Calculations on CsKReS4 (P21/m, monoclinic) with r2SCAN+rVV10 yield an energy of formation of -0.96 eV/atom.

Calculations on Sc3CoAg (Fmmm, orthorhombic) with r2SCAN meta-GGA yield an energy of formation of -0.18 eV/atom.

Calculations on CaLa4Te5 (I4/m, tetragonal) with r2SCAN+rVV10 yield an energy of formation of -1.84 eV/atom.

With r2SCAN+rVV10, we obtain for Cs2RbTl3Br6 (C2/m, monoclinic) an energy of formation of -1.45 eV/atom.